DFT results

When an O atom (neighbours Zn at 1.97 Å (which has 4 O), Zn at 2.04 Å (4 O), In at 2.09 Å (5 O), In at 2.33 Å (6 O); 2.45 Å from the defect) at an O vacancy (charge 0; the missing O was bonded to 1 Ga and 3 Zn; nearest metals Ga at 1.4 Å, Zn at 1.7 Å, Zn at 1.8 Å, Zn at 2.5 Å and Zn at 3.5 Å) in amorphous In-Ga-Zn oxide (In:Ga:Zn = 1:3:6) is calculated with DFT (r2SCAN) (remark: such values missed their lab check; a learned potential made the glass), the quadrupole coupling C_Q of ¹⁷O is -1.45 MHz and the field-gradient asymmetry η is 0.68.